Calculated properties

formula  symmetry  theory  result
KBa2Pd  P-3m1  r2SCAN+rVV10  density 3.36 g/cm³; energy above competing phases 12 meV/atom; cohesive energy 2.75 eV/atom; states at Fermi level 0.56 per eV per atom
monoclinic TbP3S6  P2_1/m, no. 11  r2SCAN+rVV10  density 3.38 g/cm³; energy above competing phases 212 meV/atom